First-principles data

AcNbO4 [I4_1/a] by r2SCAN → ε∞ 4.02, frequency of the lowest-lying optic mode at the zone centre 80 cm-1, highest Γ-point phonon frequency including LO–TO splitting 821 cm-1
wolframite-type ScTaO4 [P2/c] by HSE06 → ε∞ 4.32, frequency of the lowest-lying optic mode at the zone centre 118 cm-1, highest Γ-point phonon frequency including LO–TO splitting 846 cm-1
Mg4Mo2O9 [P-3c1] by r2SCAN → ε∞ 5.12, frequency of the lowest-lying optic mode at the zone centre 85 cm-1, highest Γ-point phonon frequency including LO–TO splitting 778 cm-1, mean polar phonon frequency 243 cm-1
Ag2Ta4O11 [R-3c] by r2SCAN → ε∞ 5.52, frequency of the lowest-lying optic mode at the zone centre 45 cm-1, highest Γ-point phonon frequency including LO–TO splitting 890 cm-1
BiScO3 [R3c] by r2SCAN → ε∞ 5.43, frequency of the lowest-lying optic mode at the zone centre 76 cm-1, highest Γ-point phonon frequency including LO–TO splitting 668 cm-1
Y3BiO6 [R-3] by r2SCAN → ε∞ 4.35, frequency of the lowest-lying optic mode at the zone centre 39 cm-1, highest Γ-point phonon frequency including LO–TO splitting 595 cm-1
ZnMoTeO6 [P21212] by r2SCAN → ε∞ 4.51
tetragonal CaWO4 by r²SCAN+U → ε∞ 3.60, frequency of the lowest-lying optic mode at the zone centre 84 cm-1, highest Γ-point phonon frequency including LO–TO splitting 924 cm-1 [experimental value: electronic permittivity 3.75 (scheelite, along c)]